Calculated properties

Calculations on melt-quenched amorphous Si₃₈Te₆₂ with r²SCAN (remark: a learned potential made the glass) yield a static dielectric constant of 10.5.
Calculations on amorphous In79Hf21 oxide with r2SCAN with HSE06's shift (remark: a learned potential made the glass) yield a refractive index at 633 nm of 2.089.
Calculations on melt-quenched amorphous Si–C–N–H (20 at.% Si, 26 at.% C, 14 at.% N and 40 at.% H, mass density 2.172 g cm⁻³) with r2SCAN+rVV10 (remark: a learned potential made the glass) yield a Young's modulus of 136 GPa, a mean coordination of 3.65, a mean bond length of 1.766 Å, a formation energy of -0.263 eV/atom and a pressure of 2.4 GPa.
With r2SCAN+rVV10, we obtain for melt-quenched amorphous Si₀.₆B₀.₂₆Al₀.₁₄O₁.₈ (remark: a learned potential made the glass) a density of 2.169 g/cm³, a Young's modulus of 54.4 GPa, a mean coordination of the cations of 3.75, a mean bond length of 1.584 Å and a formation energy of -2.88 eV/atom.